Simulation summary

crystal; symmetry; system; method; adsorbate height h_H measured from the film's topmost atom [Å]; shortest H(ads)–Mo interatomic distance [Å]
Mo; Im-3m; free-standing 0.73 nm thick (111) film, 8 atomic layers, with 5.8 H atoms/nm² adsorbed in an ordered layer on the top face; r2SCAN; 0.95; 1.85